DFT results

Ca₂AgAuSb₂ in Pm, #6 / r2SCAN+rVV10 / mean Bader basin volume (Ca): 13.9 Å³ / mean Bader basin volume (Ag): 24.1 Å³ / mean Bader basin volume (Au): 28.1 Å³ / mean Bader basin volume (Sb): 36.6 Å³
OsBr₂Cl₈ in C2/m, #12 / r2SCAN+rVV10 / electrons per atom (filled shells, Os 5d): 5.8 / band centre from the Fermi level (filled shells, Os 5d): -3.83 eV / electrons per atom (filled shells, Br 4p): 4.7 / band centre from the Fermi level (filled shells, Br 4p): -2.67 eV / electrons per atom (filled shells, Cl 3p): 5.2 / band centre from the Fermi level (filled shells, Cl 3p): -2.39 eV
La₃YSe₄ in Cmmm, #65 / r2SCAN+rVV10 / electrons per atom (filled shells, La 5d): 2.2 / electrons per atom (filled shells, La 4f): 0.2 / band centre from the Fermi level (filled shells, La 4f): -2.25 eV / electrons per atom (filled shells, Y 4d): 2.0 / electrons per atom (filled shells, Se 4p): 4.5 / band centre from the Fermi level (filled shells, Se 4p): -4.64 eV
LiRhGa₅ in P4/mmm, #123 / DFT-r2SCAN / electrons per atom (filled shells, Rh 4d): 8.4 / band centre from the Fermi level (filled shells, Rh 4d): -3.04 eV / electrons per atom (filled shells, Ga 4s): 1.1 / band centre from the Fermi level (filled shells, Ga 4s): -6.52 eV / electrons per atom (filled shells, Ga 4p): 2.0 / band centre from the Fermi level (filled shells, Ga 4p): -3.88 eV
Ca₂Ir₄GeSi₃ in P4̄m2, #115 / DFT-r2SCAN / mean Bader charge (Ca): 1.43 e / mean Bader charge (Ir): -1.64 e / mean Bader charge (Ge): 0.44 e / mean Bader charge (Si): 1.08 e
V₇Ga in I4/mmm, #139 / DFT-r2SCAN / permittivity at 633 nm (ε1): -0.10 / permittivity at 633 nm (ε2): 23
C₈H₁₈N₃OP in P1̄, #2 / r2SCAN+rVV10 / distance to the next valence band: 0.00 eV
La5Zn in P4/mmm / DFT-r2SCAN / elastic constant (C11): 57.5 GPa / elastic constant (C12): 8.1 GPa / elastic constant (C13): 22.0 GPa / elastic constant (C33): 41.9 GPa / elastic constant (C44): 29.0 GPa / elastic constant (C66): 7.2 GPa
FeCr₃(PO₄)₆ in P1, #1 / r2SCAN+U / formation energy: -2.1 eV per atom
HfRh₂Ir in P4/mmm, #123 / DFT-r2SCAN / bulk modulus: 259 GPa
Ca₂PtZn in P4/mmm, #123 / DFT-r2SCAN / reflectance (450 nm): 51 % / reflectance (550 nm): 70 % / reflectance (633 nm): 68 % / reflectance (650 nm): 68 %
RbAg₂HfF₈ in C2/m, #12 / DFT-r2SCAN / electron density of states mass: 8.8 m_e / effective density of conduction states at 300 K: 6.6e+20 per cm³ / distance to the next conduction band of its spin: 3.26 eV / distance to the conduction bottom of the other spin: 3.21 eV / hole mass: 8.5 m_e / hole density of states mass: 5.3 m_e